{"formula": "orthorhombic GaSnO4B", "sg": "Pnma", "xc": "HSE06", "calculated min. direct gap [eV]": 3.93}
{"formula": "GaAlTeO6", "sg": "P312", "xc": "PBE", "calculated min. direct gap [eV]": 1.48}